Compound & Space group & System & Functional & Remark & Result \\
\hline
Ga1 In1 N3 Sc1 & P3m1, no. 156 & at 3 GPa & GGA-PBEsol & without LO-TO splitting & top optical phonon 628 cm-1 \\
Br2 Cl1 Y1 & C2/m, no. 12 & - & r2SCAN+D3(BJ) & - & calculated band gap 4.31 eV \\
KRb2Sc3Te6 & Cm & - & HSE & - & calculated band gap 1.70 eV \\
Ba1 In2 O4 & I4$_1$/amd, no. 141 & - & r²SCAN & - & mean electron mass 0.31 m_e \\
Bi1 In2 S4 Sb1 & P2/m, no. 10 & - & WC & doubtful: it includes the strain energy of another functional's geometry & energy of formation -0.33 eV/atom \\
NbWVC3 & Amm2 & - & HSE & - & energy of formation -0.14 eV/atom \\
ordered InP$_{0.6}$Sb$_{0.4}$ & I-4m2, no. 119 & - & GGA-PBEsol & - & lowest optical phonon at the zone centre (negative if imaginary) 30.38 cm⁻¹; mean lattice thermal conductivity at 300 K 7.909 W/(m K); lattice thermal conductivity across the c axis at 300 K 9.546 W/(m K); mean lattice thermal conductivity at 300 K with a single isotope of each element 7.934 W/(m K) \\
B1 Y2 & R-3m, no. 166 & - & DFT-LDA & - & volume 23.2 Å³/atom \\
aluminum orthoniobate & I-4m2, no. 119 & initial space group I-4m2 & SCAN+rVV10 & doubtful & mean electron mass 0.57 m_e \\
Mo1 Nb1 Pd1 & P4/nmm, no. 129 & biaxially strained by -1% in the (001) plane & CHGNet 0.3.0 (machine-learned potential) & without LO-TO splitting & top optical phonon 158 cm-1 \\
ordered Zr$_{0.5}$Ti$_{0.5}$S$_3$ & Pm, no. 6 & - & r2SCAN+D3(BJ) & - & shortest distance from Zr to its first shell of neighbours 2.572 Å; longest distance from Zr to its first shell of neighbours 2.708 Å \\
thallium bismuth diselenide & R3m, no. 160 & - & RPA@r2SCAN & - & energy of formation -0.47 eV/atom \\